Computed values

WPd2Ag in P4/mmm by EAM (force field) -> shear modulus (Hill average) 33.00 GPa, Young's modulus (Hill average) 91.14 GPa, elastic constant C11 204.5 GPa, elastic constant C12 74.36 GPa, elastic constant C13 109.4 GPa, elastic constant C33 153.2 GPa
rhombohedral KLi2Sb in R3m by BLYP -> shear modulus (Hill average) 9.58 GPa, Young's modulus (Hill average) 23.90 GPa, elastic constant C11 47.85 GPa, elastic constant C12 7.24 GPa, elastic constant C13 0.55 GPa
cubic boron arsenide in F-43m, +3% uniaxial strain along [001] by PBEsol+D3 -> energy relative to the unstrained cell 8.969 meV/atom, uniaxial stress, positive in tension 6.976 GPa
cubic MnSnF6 in Fm-3m by WC (remark: not the ground state) -> lowest optical phonon at the zone centre (negative if imaginary) -38.35 cm⁻¹
triclinic CH2N4 in P1, at 2 GPa by HSE06+D3(BJ) -> volume 9 Å³ per atom
Cr6PdPtN2 in Fm-3m, +2.25% shear strain between [001] and [110] by PBEsol+DMFT -> theoretical band gap 0.0 eV
tetragonal CsRbI2 in P4/mmm by DFT (PBEsol) -> static dielectric constant 8
tetragonal LiBaScSb2 in I-4m2 by MACE-MPA-0 (machine-learned potential) -> shear modulus (Hill average) 13.65 GPa, Young's modulus (Hill average) 35.12 GPa, elastic constant C11 49.63 GPa, elastic constant C12 15.20 GPa, elastic constant C13 19.24 GPa, elastic constant C33 40.65 GPa